{"formula": "transition state of the gas-phase silylation Rh(C2H4)2(acac) + SiH4 → Rh(C2H4)2(SiH3) + Hacac", "case": "singlet path, step 2 of 2; Hacac: acetylacetone (enol), acac: acetylacetonate", "xc": "ωB97X-D3(BJ)", "Rh-O distance (bond that the reaction breaks) [Å]": 2.04, "Rh-O Mayer bond order (bond that the reaction breaks)": 0.41, "H-Si distance (bond that the reaction breaks) [Å]": 2.06, "H-Si Mayer bond order (bond that the reaction breaks)": 0.13, "Rh-Si distance (bond that the reaction forms) [Å]": 2.27, "Rh-Si Mayer bond order (bond that the reaction forms)": 1.03}
{"formula": "gaseous Rh(dmae)2⁻", "case": "singlet, anion of: bis(2-dimethylaminoethoxo)rhodium", "xc": "ωB97X-D3(BJ)", "Rh-O distance (center to ligand) [Å]": 2.092, "Rh-N distance (center to ligand) [Å]": 2.099, "N-Rh-N angle [degrees]": 179, "smallest N-Rh-O angle [degrees]": 85, "largest N-Rh-O angle [degrees]": 95, "O-Rh-O angle [degrees]": 180}
{"formula": "gaseous Rh(acac)(chd)", "case": "acac: acetylacetonato, chd: 1,3-cyclohexadiene", "xc": "PBE0-D3(BJ)", "Rh-O distance (centre to ligand) [Å]": 2.037, "shortest Rh-C distance (centre to ligand) [Å]": 2.062, "longest Rh-C distance (centre to ligand) [Å]": 2.113, "intrinsic atomic orbital charge on the central Rh [e]": 0.65, "Bader charge on the central Rh [e]": 0.69}
{"formula": "reactant complex of the gas-phase ligand exchange Rh(C2H4)2(acac) + BH3 → RhH(C2H4)2 + BH2OC(CH3)(CHC(CH3)(O))", "case": "singlet; acac: acetylacetonate", "xc": "ωB97X-D3(BJ)", "Rh-O distance (bond that the reaction breaks) [Å]": 2.14, "Rh-O Mayer bond order (bond that the reaction breaks)": 0.60, "B-H distance (bond that the reaction breaks) [Å]": 1.24, "B-H Mayer bond order (bond that the reaction breaks)": 0.84, "Rh-H distance (bond that the reaction forms) [Å]": 2.08, "Rh-H Mayer bond order (bond that the reaction forms)": 0.13}